DFT results

DFT (r2SCAN) run on monoclinic AlSi38BC38N2 (space group Pm), Sc atom occupying a Si lattice site finished: defect's Huang-Rhys factor = 1.9, room-temperature width of the acceptor's emission band = 0.40 eV